r2SCAN meta-GGA predicts that hexagonal HfNi3B2 (space group #180) has a volumetric mass density of 10.25 g/cm³, an E_compound − E_competing phases of 101 meV per atom, an E_coh of 5.97 eV atom⁻¹ and a D(EF) of 0.67 per eV per atom.